Simulation summary

Au₃Bi₄Y₃ (I4̄3d) was studied in r2SCAN+rVV10, where its incompressibility equals 81 GPa.